Computed values

LiSrP (space group P63/mmc, hexagonal), neutral P vacancy (VP), simulation box of 24 atoms; r²SCAN; net magnetic moment of the simulation cell (spin only): 1 Bohr magnetons; maximum atom-resolved spin moment: 0.045 Bohr magnetons
SrGeOSe2 (space group P212121, orthorhombic), La atom occupying a Sr lattice site (LaSr), 1/8 substitution; optPBE-vdW; net magnetic moment of the simulation cell (spin only): 1.002 Bohr magnetons; maximum atom-resolved spin moment: 0.175 Bohr magnetons